Compound	Symmetry	System	Theory	Small-strain biaxial modulus [GPa]
Ga2O3	C2/m	β-gallia-type structure, axes b < c < a, β = 104°, in biaxial tension in (010), equal strains in the plane, free along its normal	r2SCAN meta-GGA	371